Simulation summary

| Formula | Space group | System | Method | Theoretical Eg [eV] |
|---|---|---|---|---|
| La₂AsSb | - | (110)-oriented film, thickness ≈ 9 Å, indexed as {100} in the underlying cubic cell | HSEsol | 0.00 |
| (001)-oriented Rh₂WO₆ surface | P4₂/mnm, No. 136 | 9.0 Å thick film | HSE | 0.87 |